1. Pb3 S2 Sn3 Te4 (No. 6), uniaxially strained by +1% along [100]: PET-OMat-S (machine-learned potential) E_strain 0.294 meV per atom, uniaxial stress (+ tensile, − compressive) 0.304 GPa
2. ordered Ba2Sn0.5Ge0.5Bi2 (No. 8), +2.4% equibiaxial strain in (010): PET-OMat-S (machine-learned potential) E_strain 6.081 meV per atom, mean biaxial stress (tension positive) 1.002 GPa
3. Ag2 O7 Te2 (No. 74), +0.75% equibiaxial strain in (001): DFT (PBEsol) E_strain 0.818 meV per atom, mean biaxial stress (tension positive) 1.544 GPa
4. ordered Ga0.875Al0.125Te0.125Se0.875 (No. 156), ε = +1% along [1-100], all other strain components zero: r2SCAN+D3(BJ) E_strain 0.653 meV per atom, uniaxial stress (+ tensile, − compressive) 0.976 GPa
5. Al2 As7 B3 Ga2 (No. 160), -1.5% equibiaxial strain in (0001): DFT (PBEsol) E_strain 5.137 meV per atom, mean biaxial stress (tension positive) -2.987 GPa
6. B5 Ga2 N6 P1 (No. 160), biaxially strained by +2% in the (0001) plane, cell otherwise fixed: r2SCAN meta-GGA E_strain 11.08 meV per atom, mean biaxial stress (tension positive) 10.93 GPa
7. In6WO12 (R-3), -0.75% biaxial strain in the (11-20) plane: r2SCAN meta-GGA E_strain 1.310 meV per atom, mean biaxial stress (tension positive) -2.010 GPa
8. palladium diselenide (No. 14), -1% equibiaxial strain in (010): rVV10 E_strain 1.511 meV per atom, mean biaxial stress (tension positive) -1.059 GPa
9. CdZn3SnO6 (R3m), +2.25% shear strain between [1-100] and [0001]: DFT (PBEsol) E_strain 0.628 meV per atom, τ 0.715 GPa
10. N2 O5 Zr4 (No. 108), -1% equibiaxial strain in (110): r2SCAN+rVV10 E_strain 3.093 meV per atom, mean biaxial stress (tension positive) -4.228 GPa
11. KNdO2 (R-3m), +1.5% biaxial strain in the (10-10) plane: MACE-MPA-0 (machine-learned potential) E_strain 3.645 meV per atom, mean biaxial stress (tension positive) 2.062 GPa
12. CaRuCuSi2 (I-4m2), -1% biaxial strain in the (001) plane: PET-OMat-S (machine-learned potential) E_strain 1.625 meV per atom, mean biaxial stress (tension positive) -1.597 GPa
13. chalcopyrite ZGP (No. 122), -1% equibiaxial strain in (110): PET-OMat-S (machine-learned potential) E_strain 2.092 meV per atom, mean biaxial stress (tension positive) -1.685 GPa
14. Zr2PbP (P63/mmc), -1.5% biaxial strain in the (10-10) plane, other dimensions held: DFT (PBEsol) E_strain 7.023 meV per atom, mean biaxial stress (tension positive) -3.733 GPa
15. Mg2RuH6 (Fm-3m), +2% uniaxial strain along [111]: MACE-MPA-0 (machine-learned potential) E_strain 1.431 meV per atom, uniaxial stress (+ tensile, − compressive) 2.765 GPa
16. uranyl oxide (No. 19), sheared by +1.8% between the [100] and [010] axes: r2SCAN meta-GGA E_strain 1.327 meV per atom, τ 1.744 GPa
17. ZrAl3-type Pd3In, -0.5% equibiaxial strain in (001): PET-OMat-S (machine-learned potential) E_strain 0.294 meV per atom, mean biaxial stress (tension positive) -0.577 GPa
18. S2 Sc3 (No. 166), -4.5% equibiaxial strain in (10-10): r2SCAN meta-GGA E_strain 48.58 meV per atom, mean biaxial stress (tension positive) -8.729 GPa
19. C14H12N2O4 (P-1), +0.8% biaxial strain in the (001) plane: rVV10 E_strain 0.040 meV per atom, mean biaxial stress (tension positive) 0.069 GPa
20. Nb3 Si2 (No. 127), +1.6% equibiaxial strain in (100): MACE-MPA-0 (machine-learned potential) E_strain 9.003 meV per atom, mean biaxial stress (tension positive) 5.574 GPa
21. B4 Mo3 Pt1 (No. 47), uniaxially strained by +1.5% along [100]: PET-OMat-S (machine-learned potential) E_strain 1.741 meV per atom, uniaxial stress (+ tensile, − compressive) 3.585 GPa
22. CdHg3S4 (R3m), +2.4% uniaxial strain along [11-20], other dimensions held: DFT (PBEsol) E_strain 3.721 meV per atom, uniaxial stress (+ tensile, − compressive) 2.080 GPa
23. Cu9 Ni1 Pt2 (No. 65), +3% equibiaxial strain in (001): PET-OMat-S (machine-learned potential) E_strain 7.756 meV per atom, mean biaxial stress (tension positive) 2.898 GPa
24. C4 Nb3 Sc1 Y1 (No. 8), +2.4% equibiaxial strain in (001): PET-OMAD-S (machine-learned potential) E_strain 18.49 meV per atom, mean biaxial stress (tension positive) 8.836 GPa